Calculated properties

Calculations on orthorhombic Nb$_{3}$Ru$_{3}$Ir$_{2}$ (space group Pmmm) with r²SCAN yield an elastic stiffness C11 of 424 GPa, an elastic stiffness C12 of 243 GPa, an elastic stiffness C13 of 195 GPa, an elastic stiffness C22 of 382 GPa, an elastic stiffness C23 of 209 GPa and an elastic stiffness C33 of 391 GPa.

With HSE, we obtain for monoclinic WCoSr2O6 (space group #12) a computed VBM–CBM gap of 3.2 eV.

With r²SCAN, we obtain for monoclinic Y$_{3}$Au$_{4}$Si$_{2}$ (space group C2/m) a reflectivity (450 nm) of 41 %, a reflectivity (550 nm) of 53 %, a reflectivity (633 nm) of 58 % and a reflectivity (650 nm) of 59 %.

Calculations on orthorhombic LaIrPd (space group Imma) with r²SCAN yield a palladium 4d occupation number per atom of 9.2 and a band center ε_4d − E$_{F}$ of occupied Pd states of -3.46 eV.

Calculations on orthorhombic Sr$_{4}$CrN$_{4}$ (space group Pnma) with HSE yield a computed E$_{g}$ (direct) of 2.26 eV and a bandgap calculated with spin–orbit coupling (SOC) of 2.04 eV.

Calculations on Ti2Co2In (space group Cmmm) with r²SCAN yield a Ti 3d projected DOS at the Fermi level (states/eV per Ti atom) of 0.66, a Co 3d projected DOS at the Fermi level (states/eV per Co atom) of 0.41, an In 5s projected DOS at the Fermi level (states/eV per In atom) of 0.027 and an In 5p projected DOS at the Fermi level (states/eV per In atom) of 0.33.

Calculations on orthorhombic Ti$_{5}$In$_{3}$ (space group Cmmm) with r²SCAN yield a volume of 19 Å³/atom.

Calculations on orthorhombic EuAl$_{3}$CmO$_{7}$ (space group Cmm2) with r²SCAN yield a heat of formation of -3.4 eV per atom.

With r²SCAN, we obtain for rhombohedral CaGa$_{2}$SnO$_{6}$ (space group R$\bar{3}$) an energy separation ΔE to the next valence band of 0.00 eV.

Calculations on trigonal Rb$_{3}$KW$_{2}$S$_{8}$ (space group P$\bar{3}$m1) with r2SCAN+rVV10 yield a hole effective mass in the ab plane of 1.6 m₀ and a c-axis hole effective mass of 7.8 m₀.

With r²SCAN, we obtain for orthorhombic Hf$_{3}$CTe (space group Cmcm) a tellurium 5p occupation number per atom of 4.2 and a band center ε_5p − E$_{F}$ of occupied Te states of -5.42 eV.

Calculations on monoclinic Ba$_{3}$Mg$_{7}$In$_{4}$ (space group C2/m) with r²SCAN yield a d$_{NN}$(Mg–In) of 2.96 Å, a d$_{NN}$(Ba–Mg) of 3.58 Å and a d$_{NN}$(Ba–In) of 3.59 Å.